{"compound": "gaseous PF4", "system": "name: phosphorus tetrafluoride", "method": "ωB97X-D3(BJ)", "center-to-ligand d_min(P–F) [Å]": 1.553, "maximum centre-to-ligand P–F distance [Å]": 1.609, "minimum F-P-F angle [degrees]": 95, "∠(F–P–F)_max [degrees]": 164}